Simulation summary

## Heusler Ni₂MnSn(110) slab (space group Fm3̄m), t_film = 6.3 Å
r2SCAN+rVV10 results
density of states within about 0.2 eV of the Fermi level: 0.493 states/eV per atom
spin polarisation near the Fermi level: -15.57 %
largest spin moment on one atom: 4.035 μB

## L21 MnAu₂Al(110) slab, t_film = 4.4 Å
PBEsol results
density of states within about 0.2 eV of the Fermi level: 0.477 states/eV per atom
spin polarisation near the Fermi level: -15.58 %
largest spin moment on one atom: 3.952 μB

## Ge1 S1 Se1 (space group P2/m), two-dimensional crystal, 2 ML
PBE+D3(BJ) results
remark: doubtful
density of states within about 0.2 eV of the Fermi level: 0.130 states/eV per atom

## Nb1 S1 Se1 (space group P6₃mc)
LDA results
density of states within about 0.2 eV of the Fermi level: 0.913 states/eV per atom

## C1 N1 Ti2(101̄0) slab (space group R3̄m), t_film = 3.5 Å
PBEsol results
density of states within about 0.2 eV of the Fermi level: 0.373 states/eV per atom

## C2 Nb1 Zr1(112̄0) slab (space group R3̄m), t_film = 4.8 Å
PBEsol results
density of states within about 0.2 eV of the Fermi level: 0.538 states/eV per atom

## Ca1 Hf1 Ir1 Zn1(110) slab (space group F4̄3m), t_film = 7.0 Å
PBEsol results
density of states within about 0.2 eV of the Fermi level: 0.650 states/eV per atom

## Zintl phase sodium thallide(001) slab, t_film = 17.3 Å
r2SCAN+SOC results
remark: doubtful
density of states within about 0.2 eV of the Fermi level: 0.362 states/eV per atom

## beta-cobalt(111) slab, t_film = 16.0 Å
PBEsol results
density of states within about 0.2 eV of the Fermi level: 1.024 states/eV per atom
spin polarisation near the Fermi level: -70.14 %
largest spin moment on one atom: 1.706 μB

## TiSi (space group Cmmm)
LDA results
density of states within about 0.2 eV of the Fermi level: 0.572 states/eV per atom
mean Fermi velocity: 4.118 10⁵ m/s

## Fe3 Ni2, (0001) thin film, roughly 8 Å in thickness, a {111} face of the cubic parent, outermost iron substituted with ruthenium
PBEsol results
density of states within about 0.2 eV of the Fermi level: 1.107 states/eV per atom
spin polarisation near the Fermi level: -50.41 %
largest spin moment on one atom: 2.832 μB

## Nb (niobium metal) (space group Im3̄m), (001) surface plane, t_film = 13.2 Å
rev-vdW-DF2 results
density of states within about 0.2 eV of the Fermi level: 1.088 states/eV per atom

## Cu1 O2 Sn1 (space group P4mm), two-dimensional crystal, 2 ML
r2SCAN+D3(BJ) results
density of states within about 0.2 eV of the Fermi level: 0.216 states/eV per atom

## Ba2 Si6 Sr1(010) slab (space group C2/m), t_film = 4.0 Å
LDA results
remark: doubtful
density of states within about 0.2 eV of the Fermi level: 0.535 states/eV per atom

## Co1 Fe4(001) slab (space group C2/c), t_film = 6.6 Å
revPBE results
remark: doubtful
density of states within about 0.2 eV of the Fermi level: 2.030 states/eV per atom

## Cr1 Hf1 N3 Ta1(010) slab (space group Imm2), t_film = 8.7 Å
PBEsol results
density of states within about 0.2 eV of the Fermi level: 0.294 states/eV per atom
spin polarisation near the Fermi level: -33.00 %
largest spin moment on one atom: 2.285 μB

## delta′-niobium mononitride(101̄0) slab, t_film = 5.1 Å
PBEsol results
density of states within about 0.2 eV of the Fermi level: 0.793 states/eV per atom

## C54 TiGe2 (space group Fddd)
PBE results
density of states within about 0.2 eV of the Fermi level: 0.374 states/eV per atom

## rock salt tantalum monocarbide(110) slab (space group Fm3̄m), t_film = 7.9 Å
LDA results
density of states within about 0.2 eV of the Fermi level: 0.490 states/eV per atom

## Ag1 Hg2 In1 Y4(112̄0) slab (space group R3̄m), t_film = 10.3 Å
r2SCAN+rVV10 results
density of states within about 0.2 eV of the Fermi level: 0.918 states/eV per atom

## MnO, (110) film, about 9 Å thick
PBEsol results
remark: not the ground state
density of states within about 0.2 eV of the Fermi level: 0.582 states/eV per atom
spin polarisation near the Fermi level: 21.18 %
largest spin moment on one atom: 4.230 μB

## B11 ZrAg (space group P4/nmm), (001) surface, 19.6 Å film
r2SCAN+rVV10 results
density of states within about 0.2 eV of the Fermi level: 0.867 states/eV per atom

## Pt1 Se1 Te1 (space group P3m1)
r²SCAN results
density of states within about 0.2 eV of the Fermi level: 0.293 states/eV per atom
mean Fermi velocity: 5.077 10⁵ m/s

## hexagonal hafnium diboride(112̄0) slab, t_film = 6.3 Å
LDA results
density of states within about 0.2 eV of the Fermi level: 0.367 states/eV per atom

## L12 TiZn₃(111) slab, t_film = 8.9 Å
optB86b-vdW results
density of states within about 0.2 eV of the Fermi level: 0.875 states/eV per atom

## Hf2 Se6 Ti1 (space group C2/m), two-dimensional crystal, number of layers: 1
LDA results
remark: doubtful
density of states within about 0.2 eV of the Fermi level: 0.160 states/eV per atom

## Co1 P1 W1(001) slab (space group Pnma), t_film = 6.7 Å
PBEsol results
remark: doubtful: the average over energy may be far from the value at the Fermi level itself, and can even change the other way
density of states within about 0.2 eV of the Fermi level: 0.691 states/eV per atom

## Pd3Ni (space group C2/c), (001) surface, 4.4 Å film
LDA results
density of states within about 0.2 eV of the Fermi level: 1.798 states/eV per atom
spin polarisation near the Fermi level: -64.50 %
largest spin moment on one atom: 0.966 μB

## MoPt, (100) film, about 11 Å thick ({0001} on the underlying hexagonal axes), with Re for the outermost Mo
BLYP results
density of states within about 0.2 eV of the Fermi level: 0.895 states/eV per atom

## Si2 Zr3, (100) thin film, slab thickness of about 11 Å
PBEsol results
density of states within about 0.2 eV of the Fermi level: 1.000 states/eV per atom

## delta-titanium mononitride(001) slab, t_film = 8.5 Å
LDA results
density of states within about 0.2 eV of the Fermi level: 0.498 states/eV per atom

## hcp elemental silver(0001) slab, t_film = 19.1 Å
PW91 results
density of states within about 0.2 eV of the Fermi level: 0.288 states/eV per atom